compound & space group & system & method & remark & surface energy γ [J m-2] \\
\hline
Al4Ge3Os8Si6(10-1) surface & C2/c, No. 15 & - & r²SCAN & perhaps lowered by a distortion & 2.36 \\
La9BiP6S2 & R-3 & (2-1-16) surface & r²SCAN & - & 0.64 \\
1T-MoS2 & P-3m1 & (10-11) surface & r2SCAN+rVV10 & perhaps lowered by a distortion & 0.35 \\
Cu4HfSi2(110) surface & P4_2/mnm, No. 136 & - & r²SCAN & - & 1.83 \\